Q: What does PBE+D3(BJ) give for a two-dimensional (2D) nanosheet of GaSe (space group P-6m2, no. 187) (4-layer slab)?
A: The CBM depth below vacuum is 4.07 eV.
Measurements on GaSe (phase not stated) find an electron affinity of 3.35 eV.

Q: What does HSEsol give for Ge2BiSbTe5(010) (space group Cm, no. 8) (9.1-Å-thick slab) (remark: doubtful)?
A: The CBM depth below vacuum is 4.55 eV.